Computed values

Calculations on RbMg4Sb3 (space group P4/mmm) with r2SCAN+rVV10 yield an electron mass (in the ab plane) of 0.33 m_e and an electron mass (along c) of 0.59 m_e.
Calculations on V3Rh2 (space group I4/mmm) with r2SCAN yield a permittivity at 633 nm (ε1) of -4.9 and a permittivity at 633 nm (ε2) of 38.
With r2SCAN, we obtain for CaZr2N3 (space group Immm) a bulk modulus of 148 GPa.
With r2SCAN, we obtain for NaNdMo2O8 (space group I-4) (remark: 4f levels left out) an energy above hull of 0.0 meV/atom and a density of 5.04 g/cm³.